Computed values

formula & symmetry & method & result \\
\hline
(C$_{4}$H$_{4}$N$_{2}$)(C$_{6}$H$_{2}$O$_{2}$F$_{4}$) & P$\bar{1}$, No. 2 & r2SCAN+rVV10 & electrons per atom (filled shells, N 2p) 3.2; band centre from the valence band top (filled shells, N 2p) -4.89 eV; electrons per atom (filled shells, F 2p) 5.2; band centre from the valence band top (filled shells, F 2p) -6.83 eV \\
La$_{2}$Au$_{3}$Al$_{6}$ & P$\bar{6}$2m, No. 189 & DFT-r2SCAN & electrons per atom (filled shells, Al 3p) 2.2; band centre from the Fermi level (filled shells, Al 3p) -3.05 eV \\
Na$_{4}$Cr$_{2}$O$_{8}$·3H$_{2}$O & Fdd2, No. 43 & DFT-r2SCAN & electrons per atom (filled shells, Cr 3d) 3.9; band centre from the valence band top (filled shells, Cr 3d) -3.32 eV; electrons per atom (filled shells, O 2p) 4.9; band centre from the valence band top (filled shells, O 2p) -2.02 eV; electrons per atom (filled shells, H 1s) 0.4; band centre from the valence band top (filled shells, H 1s) -6.36 eV \\
Ti$_{3}$Fe$_{2}$Ru & P4/mmm, No. 123 & DFT-r2SCAN & electrons per atom (filled shells, Ti 3d) 2.9; band centre from the Fermi level (filled shells, Ti 3d) -2.28 eV; electrons per atom (filled shells, Fe 3d) 7.0; band centre from the Fermi level (filled shells, Fe 3d) -1.85 eV; electrons per atom (filled shells, Ru 4d) 7.4; band centre from the Fermi level (filled shells, Ru 4d) -2.89 eV \\